Simulation summary

| compound | symmetry | system | method | remark | result |
|---|---|---|---|---|---|
| (10-10) Sn2Al3FeY3 surface | P-62m, No. 189 | 18.6 Å thick film | r2SCAN | - | work function 3.4 eV |
| (010) SnNiPd surface | P21/m, No. 11 | 9.4 Å thick film | HSE06 | - | density of states within about 0.2 eV of the Fermi level 0.387 states/eV per atom |
| ZrMnCuS4 | Imma, No. 74 | neutral vacancy on the zirconium sublattice, calculated in a cell of 28 atoms | PBEsol+DMFT | - | largest lasting moment of a d shell in the paramagnet 3.334 μB; largest instantaneous moment of a d shell 3.553 μB |
| CuPd2Ca2 | - | thin (100)-oriented layer, approximately 7 Å thick, indexed in the unit cell of the ordered structure | r2SCAN | - | density of states within about 0.2 eV of the Fermi level 0.378 states/eV per atom |
| SnCaBa | Pnma, No. 62 | - | HSE06 | - | lattice constant a 8.891 Å; lattice constant b 5.316 Å; lattice constant c 9.738 Å; density 4.274 g/cm³; mean distance to the nearest neighbour 3.380 Å; mean distance from Ba to its 16 nearest neighbours 4.115 Å |
| YZr2Ga | Cmcm | (110) surface, 12.5 Å film | HSE06 | doubtful: it includes the strain energy of another functional's geometry | surface energy 1.6 J/m2 |
| (101) AgSr2 surface | I4/mcm, No. 140 | 7.9 Å thick film | v2-sregTM | - | density of states within about 0.2 eV of the Fermi level 0.761 states/eV per atom |
| Nb6Sc4Ge5As | P1, No. 1 | intermediate pair configuration | r2SCAN+rVV10 | - | density of states within about 0.4 eV of the Fermi level 0.498 states/eV per atom; interaction energy of the pair (negative for attraction) -0.023 eV |